Q: What does DFT (r2SCAN) give for WN [P6$_3$/mmc]?
A: The magnetization M is 0.00 μB/atom.

Task: estimate the DFT (r2SCAN) result for Ba$_2$LuSi$_2$O$_2$S$_4$F$_3$ [P4/mmm] (gap: HSE06, wavelength: 589, thickness: 500).
Answer: calculated Kane energy E$_P$ of the lowest direct interband transition 0.00 eV

Task: estimate the r²SCAN+U result for FeGa(AsO$_4$)$_2$ [I$\bar{4}$].
Answer: formation energy from the elements -1.61 eV atom⁻¹

Task: estimate the r²SCAN+D4 result for Y$_2$S$_3$ [R$\bar{3}$m] (element: S).
Answer: surface sulfur vacancy formation energy 4.64 eV

Q: What does r²SCAN+D4 give for Y2Te3 [C2/m] (element: Te)?
A: The surface tellurium vacancy formation energy is 3.35 eV.

Task: estimate the r²SCAN+rVV10 result for ordered In$_{0.25}$Ga$_{0.75}$Te [Pm].
Answer: density ρ 5.45 g/cm³, formation energy ΔE$_{cp}$ relative to the most competing phases 14 meV atom⁻¹ and cohesive energy 3.13 eV atom⁻¹

Q: What does G0W0 with spin-orbit coupling give for BaV$_8$O$_{21}$ [P$\bar{1}$]?
A: The calculated bandgap is 2.48 eV.

Q: What does DFT (r2SCAN) give for SrCdO2 [R-3m]?
A: The modulus of rigidity is 43 GPa and the Young's modulus is 115 GPa.